DFT results

[DFT (r2SCAN)] Mg2Cu3Al in R-3m: shear modulus = 65 GPa, Young's modulus = 161 GPa
[DFT (r2SCAN)] MgMoN2 in R3m, rhombohedral: density = 6.32 g/cm³, energy above competing phases = 39 meV/atom, cohesive energy = 5.26 eV/atom
[hybrid DFT (HSE06)] Rb2LiAuI6 in I4/mmm: calculated least direct gap = 1.31 eV
[r2SCAN+rVV10] CsBaSb in Pnma: density = 4.59 g/cm³, energy above competing phases = -44 meV/atom, cohesive energy = 2.95 eV/atom